Computed values

Crystal & Space group & Case & Method & Remark & Result \\
\hline
IrWO5 & Amm2, #38 & -1.6% isotropic strain within the (001) plane & LDA & - & electronic DOS in a window of about ±0.2 eV centered on the Fermi energy 0.226 states/eV per atom \\
TiGe & I-4m2, #119 & - & PBE+SOC & - & electronic DOS in a window of about ±0.2 eV centered on the Fermi energy 0.384 states/eV per atom \\
rock-salt GeC & Fm-3m, #225 & - & PBEsol & - & electronic DOS in a window of about ±0.2 eV centered on the Fermi energy 0.420 states/eV per atom; average electron speed at the Fermi level 6.988 10⁵ m/s; E − E(P63mc) 756.6 meV per atom \\
Zr2VRu3Si3 & Amm2, #38 & uniaxial strain ε = +3% along [001] & PBEsol & - & electronic DOS in a window of about ±0.2 eV centered on the Fermi energy 0.710 states/eV per atom; energy difference ΔE with respect to the unstrained lattice 9.705 meV per atom; uniaxial stress σ (positive in tension) 6.608 GPa \\
VSi3C4 & P3m1, #156 & at the lattice parameters of NbSi3C4 & r²SCAN & - & electronic DOS in a window of about ±0.2 eV centered on the Fermi energy 0.165 states/eV per atom; degree of spin polarisation around EF 65.79 %; max. atomic spin moment ms 0.969 μ_B \\
KNaBr3 & R-3c & - & LAK & - & electronic DOS in a window of about ±0.2 eV centered on the Fermi energy 1.234 states/eV per atom \\
W6Mo & R-3 & +4.5% biaxial strain in the (0001) plane & r²SCAN & doubtful & electronic DOS in a window of about ±0.2 eV centered on the Fermi energy 0.403 states/eV per atom \\
MnCoNi4Al4 & P4mm & +1% biaxial strain in the (001) plane & LDA & - & electronic DOS in a window of about ±0.2 eV centered on the Fermi energy 0.529 states/eV per atom; degree of spin polarisation around EF 7.06 %; max. atomic spin moment ms 3.078 μ_B \\